First-principles data

O vacancy in the vicinity of the a-InGaZnO$_{4}$/a-SiO$_{2}$ interface (model no. 2), 3.0 Å from interface 2 in a-SiO$_{2}$, coordinated by 2 Si by HSE06 (remark: one site in one model; a metastable level; a nearby site is lower; a lower state of another sort isn't counted; this method missed its lab check) → +1/0 CTL referenced to the VBM of amorphous InGaZnO$_{4}$ 1.90 eV, depth of the (+1/0) defect level below the conduction band edge of amorphous InGaZnO$_{4}$ 0.72 eV, +1/0 CTL referenced to the VBM of amorphous SiO$_{2}$ 2.80 eV, depth of the (+1/0) defect level below the conduction band edge of amorphous SiO$_{2}$ 4.68 eV